Computed values

| Compound | Space group | Functional | Remark | E_mix (ref. LiC and NaC, both Immm) [meV atom⁻¹] |
|---|---|---|---|---|
| NaLi2C3 | Imm2 | optB88-vdW | doubtful: it includes the strain energy of another functional's geometry | 42.10 |